Calculated properties

LaY5Al2O12 in Cm was studied in r2SCAN meta-GGA, where its alloy formation enthalpy from the Cmc21 parent compounds La3AlO6 and Y3AlO6 equals 11.02 meV/atom.